Simulation summary

Within DFT-PBEsol, the Vac_Se× defect (next to 1 Mo and 2 Ti) in a sheet of Ti2ZrMoSe8 (24-atom simulation cell) is found to have a DOS within ~0.4 eV of E_F of 0.483 states/eV per atom, a spin polarization near E_F of 0.22 %, a net μ_spin per cell of 0.720 μ_B and a largest on-site spin moment of 0.427 μ_B.
Within DFT (LDA), IrPb4 [P4/nbm] is found to have a DOS within ~0.4 eV of E_F of 0.507 states/eV per atom.
The Al_Ge defect in Ti5Ge3 [P63/mcm] (on 1 of 12 sublattice sites) was studied in HSEsol, where its DOS within ~0.4 eV of E_F equals 0.418 states/eV per atom.
Within DFT-r2SCAN, the Ni_Pt× defect in CoPtNi3 [I4mm] (25-atom simulation cell) is found to have a DOS within ~0.4 eV of E_F of 1.162 states/eV per atom, a spin polarization near E_F of -71.63 %, a net μ_spin per cell of 23.17 μ_B and a largest on-site spin moment of 2.067 μ_B.
Within OFR2, a neutral Sc vacancy in Sc2ZrS3 [P63/mmc] (36-atom cell) is found to have a DOS within ~0.4 eV of E_F of 0.452 states/eV per atom.
The Vac_Hf× defect (14-fold site) in Hf2Pd2Cu2InGa [P-4m2] (32-atom simulation cell) was studied in DFT-r2SCAN, where its DOS within ~0.4 eV of E_F equals 0.406 states/eV per atom.
The H_i× defect in Zr2Ta2WC5 [C2/m] (30-atom simulation cell) was studied in r2SCAN+SOC, where its DOS within ~0.4 eV of E_F equals 0.281 states/eV per atom.
Ba2SrMnS6 [Fm-3m] was studied in DFT-PBEsol, where its DOS within ~0.4 eV of E_F equals 0.766 states/eV per atom, its spin polarization near E_F equals 4.49 % and its largest on-site spin moment equals 2.634 μ_B.
WRh2Al [P4/mmm] was studied in DFT-PBEsol, where its DOS within ~0.4 eV of E_F equals 0.381 states/eV per atom.
WSnS3Te [Imm2] was studied in DFT-PBEsol, where its DOS within ~0.4 eV of E_F equals 0.382 states/eV per atom.
TaNiRh [C2] was studied in optPBE-vdW, where its DOS within ~0.4 eV of E_F equals 0.674 states/eV per atom.
Within rVV10, the Bi_Ti defect (3-fold site) in Ti2Mo2S7Te [P3m1] (on 1 of 8 sublattice sites) is found to have a DOS within ~0.4 eV of E_F of 0.373 states/eV per atom, a spin polarization near E_F of 6.05 % and a largest on-site spin moment of 0.278 μ_B.
Within HSEsol, the La_Ba× defect in BaLa2Se3 [P-3m1] (24-atom simulation cell) is found to have a DOS within ~0.4 eV of E_F of 0.417 states/eV per atom.
Within DFT-PBEsol, CaAg6Al6 [C2/m] is found to have a DOS within ~0.4 eV of E_F of 0.293 states/eV per atom.
The C_N defect (site 3 of 3) in Ga8N3P3Sb2 [P1] (on 1 of 6 sublattice sites) was studied in r2SCAN+SOC, where its DOS within ~0.4 eV of E_F equals 0.064 states/eV per atom.
The Vac_Mo× defect (site 3 of 3) in WMo5N6 [R32] (48-atom simulation cell) was studied in DFT (LDA), where its DOS within ~0.4 eV of E_F equals 0.496 states/eV per atom.